Computed values

Compound, Space group, Case, Functional, Remark, S at carrier concentration 1e+18 cm⁻³ and T = 300 K [uV/K], S at carrier concentration 1e+19 cm⁻³ and T = 300 K [uV/K], S at carrier concentration 1e+20 cm⁻³ and T = 300 K [uV/K], S at carrier concentration 1e+21 cm⁻³ and T = 300 K [uV/K]
Ba3YRhO6, R-3c, holes, HSE06 + spin-orbit coupling, "The holes are so heavy that they may hop rather than move in bands, which the calculation assumes", 728, 530, 334, 148
CaF6Ti, Fm-3m, p-type transport, HSE06 + spin-orbit coupling, "The holes are so heavy that they may hop rather than move in bands, which the calculation assumes", 836, 638, 440, 241
double perovskite CoNbO6Sr2, Fm-3m, p-type transport, r2SCAN+U + spin-orbit coupling, -, 812, 614, 417, 227
In2S8Zn5, I-4m2, p-type transport, r2SCAN + spin-orbit coupling, -, 597, 402, 227, 90